Simulation summary

HfS₂, two-dimensional structure, isotropic in-plane strain of +1.5% by r2SCAN → mean nearest-neighbor separation 2.560 Å, thickness between the outermost atoms 2.820 Å, minimum distance from Hf to its nearest neighbors 2.560 Å, d_max from Hf to its first coordination shell 2.560 Å
Ga₂AsCl (No. 31), under +1.12% shear between [001] and [010] by PBEsol → mean nearest-neighbor separation 2.421 Å, minimum distance from Ga to its nearest neighbors 2.369 Å, d_max from Ga to its first coordination shell 2.833 Å
RuMoN₂ (No. 36), under biaxial strain of +2% in the (001) plane, other dimensions fixed by PBE → mean nearest-neighbor separation 2.058 Å, minimum distance from Mo to its nearest neighbors 2.052 Å, d_max from Mo to its first coordination shell 2.351 Å
FeMnP₂O₆ (No. 8), at the lattice parameters of MnFeAs₂O₆ by PBE → mean nearest-neighbor separation 1.725 Å, mean bond length between the P site and its 3 nearest neighbours 1.675 Å
CuSc (No. 221), at the lattice parameters of ScAg by PBE → mean nearest-neighbor separation 2.978 Å, mean bond length between the Cu site and its 8 nearest neighbours 2.978 Å
HfTiNb2N4 (P2/m), +2% uniaxial strain along [010], other dimensions held by PBEsol → mean nearest-neighbor separation 2.168 Å, minimum distance from Nb to its nearest neighbors 2.189 Å, d_max from Nb to its first coordination shell 2.248 Å
CsKMnF4 (I4mm), on the lattice of RbKMnF4 by PBEsol → mean nearest-neighbor separation 2.258 Å, mean bond length between the Cs site and its 9 nearest neighbours 2.951 Å
BaAg2As2 (I4/mmm), +4.5% uniaxial strain along [100], other dimensions held by PBEsol → mean nearest-neighbor separation 2.842 Å, minimum distance from As to its nearest neighbors 2.657 Å, d_max from As to its first coordination shell 2.771 Å